[DFT-r2SCAN] Cu₂Al₇ (P3̄1m) (remark: doubtful): electron-phonon resistivity at 300 K = 5.3 μΩ cm
[DFT-PBEsol] MgCd₃STe₃ (R3m) (remark: without LO-TO splitting): highest Γ-point phonon frequency = 281 cm⁻¹
[PET-OMAD-S+D3(BJ) (machine-learned potential)] InPS2Se2 (C2): formation energy from the elements = -0.33 eV/atom
[DFT-PBEsol] WInO₄ (P2₁/c): electronic density of states near the Fermi level (within about 0.4 eV) = 0.401 states/eV per atom, arithmetic mean of the Voigt and Reuss shear moduli = 78.02 GPa, polycrystalline Young's modulus (Hill) = 204.8 GPa, Poisson's ratio (Hill) = 0.313, isotropic aggregate VP = 5.872 km s⁻¹, polycrystalline shear wave velocity = 3.065 km s⁻¹